Calculations on Sr3VO5 [Pnma] with r2SCAN+U yield a max. atomic moment of 0.71 μB, a saturation magnetic polarisation Js of 0.00 T and a ferromagnetic stabilization energy relative to the lowest competing magnetic order of -2 meV per magnetic atom. With r²SCAN, we obtain for Mn3Mo9C4 [P6_3/mmc, No. 194] a rigidity modulus of 100 GPa and a Young's modulus (Y) of 255 GPa.